1. ordered BiSbS0.5Te0.5Se2 (Pm): PBE+D3 (remark: doubtful: it includes the strain energy of another functional's geometry) alloy formation enthalpy from the Pm parent compounds Bi2Sb2STe5 and Bi2Sb2SSe5 -5.717 meV per atom